First-principles data

[r2SCAN] Y3GaO (Pm-3m), neutral Y vacancy, 40-atom cell: average DOS within approximately ±0.4 eV of the Fermi level = 0.541 states/eV per atom
[HSE06] RuCuSn4 (Fmmm), Cd at the Sn position, substitution level 1/16: average DOS within approximately ±0.4 eV of the Fermi level = 0.329 states/eV per atom
[optB88-vdW] Nb3V2Tl (Cmmm): average DOS within approximately ±0.4 eV of the Fermi level = 0.977 states/eV per atom
[HISS] Y4Pd2Ag (R-3m), Cd at the Pd position, substitution level 1/8: average DOS within approximately ±0.4 eV of the Fermi level = 0.591 states/eV per atom
[r²SCAN+SOC] Pt5Se6Te4 (P-1), neutral Pt vacancy (next to 6 Te), 30-atom cell: average DOS within approximately ±0.4 eV of the Fermi level = 0.316 states/eV per atom
[OFR2] Sc3AsTe (P21/m): average DOS within approximately ±0.4 eV of the Fermi level = 0.794 states/eV per atom
[HSE06] K3Ag2F7 (Ccce), neutral Ag vacancy, 24-atom host supercell: average DOS within approximately ±0.4 eV of the Fermi level = 0.119 states/eV per atom
[r²SCAN+rVV10] SnGe (P-4m2), neutral Cu in an interstitial position, 32-atom host supercell: average DOS within approximately ±0.4 eV of the Fermi level = 0.133 states/eV per atom
[r²SCAN+D3(BJ)-ATM] Sc3Cu2Zn3 (P-62m), neutral Zn vacancy, 24-atom host supercell: average DOS within approximately ±0.4 eV of the Fermi level = 0.715 states/eV per atom
[HSE06] AuAl (Pnma), Ag at the Au position, with 12.5% silver (remark: doubtful: the cells may differ in a second way, such as a distortion that only some of them made, so their differences needn't come from the stated change): average DOS within approximately ±0.4 eV of the Fermi level = 0.191 states/eV per atom
[HSE12s] Rh3Cu (C2/m), neutral O interstitial, 32-atom cell: average DOS within approximately ±0.4 eV of the Fermi level = 0.712 states/eV per atom
[SCAN+rVV10] TiTaRu2 (Cmmm), vanadium at the Ti position (site 2 of 2), substitution level 1/6: average DOS within approximately ±0.4 eV of the Fermi level = 0.819 states/eV per atom
[optB88-vdW] HfTiMo2N2 (Pm): average DOS within approximately ±0.4 eV of the Fermi level = 0.477 states/eV per atom
[BEEF-vdW] Mg2Rh5AlB2 (P4/mbm), Ga substituting for B, 1 in 8: average DOS within approximately ±0.4 eV of the Fermi level = 0.291 states/eV per atom
[PBEsol] copper aluminate (I4_1/amd), Zn at the Cu position, substitution level 1/4: average DOS within approximately ±0.4 eV of the Fermi level = 0.380 states/eV per atom, spin polarization ratio near the Fermi energy = -74.15 %, total spin magnetic moment of the cell = 3 μB, maximum site-projected spin moment = 0.629 μB
[r²SCAN-L] InGa4PSb4 (R3m): average DOS within approximately ±0.4 eV of the Fermi level = 0.059 states/eV per atom
[r2SCAN] HfPtPd2 (Cmcm): average DOS within approximately ±0.4 eV of the Fermi level = 0.261 states/eV per atom
[GFN1-xTB (tight binding)] NbW3Se7Te (P3m1), Bi substituting for W (site 1 of 3), 1 in 9: average DOS within approximately ±0.4 eV of the Fermi level = 0.410 states/eV per atom
[PBEsol] V3Mo5 (P4/mmm): average DOS within approximately ±0.4 eV of the Fermi level = 0.610 states/eV per atom
[HSE06] Be12Mo (I4/mmm): average DOS within approximately ±0.4 eV of the Fermi level = 0.124 states/eV per atom
[r²SCAN+rVV10] Fe3Ir (Fm-3m), Mn at the Fe position (next to 8 Fe), substitution level 1/24: average DOS within approximately ±0.4 eV of the Fermi level = 0.475 states/eV per atom, spin polarization ratio near the Fermi energy = -28.44 %, total spin magnetic moment of the cell = 77.24 μB, maximum site-projected spin moment = 3.594 μB
[AM05] Sc5TeSe5 (P-1), neutral Sc-on-Se antisite (site 1 of 3), 33-atom host supercell: average DOS within approximately ±0.4 eV of the Fermi level = 0.596 states/eV per atom
[AM05] HfRhGe (P31m), Zn substituting for Ge (next to 3 Hf and 6 Rh), 1 in 9: average DOS within approximately ±0.4 eV of the Fermi level = 0.576 states/eV per atom
[PBEsol] Ta3B4 (Immm), vanadium at the Ta position (12-fold site), substitution level 1/15: average DOS within approximately ±0.4 eV of the Fermi level = 0.290 states/eV per atom
[HSE06] Ag5ZnAs (P4/mmm): average DOS within approximately ±0.4 eV of the Fermi level = 0.237 states/eV per atom
[HISS] YGa6 (P4/nbm), neutral Ga vacancy (3-fold site), 28-atom host supercell: average DOS within approximately ±0.4 eV of the Fermi level = 0.214 states/eV per atom
[WC] Ag4TeSeS4 (Cm): average DOS within approximately ±0.4 eV of the Fermi level = 0.466 states/eV per atom
[TM] Sc2AgGa (Fm-3m): average DOS within approximately ±0.4 eV of the Fermi level = 0.782 states/eV per atom
[r2SCAN] CrPt4Cu3 (C2/m), Pd at the Cu position (next to 4 Cr and 8 Pt), substitution level 1/12: average DOS within approximately ±0.4 eV of the Fermi level = 0.671 states/eV per atom, total spin magnetic moment of the cell = 12.56 μB, maximum site-projected spin moment = 3.059 μB
[HSE06] Ca3Au8Si3 (P-1): average DOS within approximately ±0.4 eV of the Fermi level = 0.302 states/eV per atom
[TASK] palladium silicide (P31m), In at the Pd position (11-fold site), substitution level 1/18: average DOS within approximately ±0.4 eV of the Fermi level = 0.187 states/eV per atom
[r²SCAN+SOC] Zn2Pt19Ag15 (Cm), middle pair: average DOS within approximately ±0.4 eV of the Fermi level = 0.646 states/eV per atom